DFT results

compound	space group	theory	result
Cu4Ba3Si2	C2/m	r2SCAN meta-GGA	reflectance (450 nm) 44 %; reflectance (550 nm) 49 %; reflectance (633 nm) 52 %; reflectance (650 nm) 52 %
Bi4Te5S	Cm	r²SCAN+rVV10	mean Bader charge (Bi) 0.86 e; mean Bader charge (Te) -0.52 e; mean Bader charge (S) -0.84 e
MgBaP	P4/nmm	r²SCAN+rVV10	elastic constant (C11) 77.7 GPa; elastic constant (C12) 12.4 GPa; elastic constant (C13) 14.1 GPa; elastic constant (C33) 47.9 GPa; elastic constant (C44) 9.3 GPa; elastic constant (C66) 28.0 GPa
AgHI	C2/m	r²SCAN+rVV10	electrons per atom (filled shells, Ag 4d) 9.9; band centre from the valence band top (filled shells, Ag 4d) -3.14 eV; electrons per atom (filled shells, H 1s) 1.0; band centre from the valence band top (filled shells, H 1s) -5.06 eV; electrons per atom (filled shells, I 5p) 5.4; band centre from the valence band top (filled shells, I 5p) -2.10 eV